Simulation summary

Task: estimate the r²SCAN+U result for Li2CrO3 in Cmc2_1.
Answer: shear modulus 35 GPa and Young's modulus 91 GPa

Task: estimate the r²SCAN+rVV10 result for LiGaSb2 in Pca2_1.
Answer: bulk modulus 41 GPa

Task: estimate the r²SCAN, from the Fermi surface result for Sr2BiSnO6 in P2_1/c.
Answer: mean plasma frequency 2.22 eV

Task: estimate the r2SCAN result for Al2HfTi5N9H2 in P3m1.
Answer: formation energy -1.59 eV per atom

Task: estimate the Boltzmann equation in r²SCAN+U result for Cu2NiGeO4 in P2/m (temperature: 300) (remark: without scattering by spins).
Answer: mean lattice thermal conductivity in r2SCAN+U at 300 K 25.6 W/(m K), lattice thermal conductivity in its worst direction at 300 K by the Boltzmann equation in r2SCAN+U 16.87 W/(m K) and ratio of the best direction's lattice thermal conductivity to the worst's at 300 K by the Boltzmann equation in r2SCAN+U 2.38

Q: What does r2SCAN give for Cs2LaGaTe4 in C2/m?
A: The magnetic moment is 0.00 μB per atom.

Q: What does phonons alone in PBEsol, with the spins held in order, at 300 K give for FeCo3Ni4 in I4/mmm?
A: The phonon-limited resistivity at 300 K is 2.04 μΩ cm and the phonon-limited mean free path of electrons at 300 K is 66.8 nm.

Q: What does HSE06 give for Tl6TeO12 in R-3?
A: The calculated band gap is 0.81 eV.

Task: estimate the r2SCAN result for NaCu3O4 in Pm-3n.
Answer: density 5.84 g/cm³, energy above competing phases 37 meV/atom, cohesive energy 3.94 eV/atom and states at Fermi level 0.29 per eV per atom

Q: What does HSE06 with spin-orbit coupling where it matters, averaged at 300 K, over all directions give for SiOS in C2221?
A: The mean hole mass in HSE06 is 2.84 mₑ.

Q: What does r²SCAN+rVV10 give for Cd3ZnGe2Te4Se2 in R3m?
A: The formation energy is -0.40 eV per atom.

Q: What does HSEsol give for GaVO4 in P2/c?
A: The magnetic moment is 0.00 μB per atom.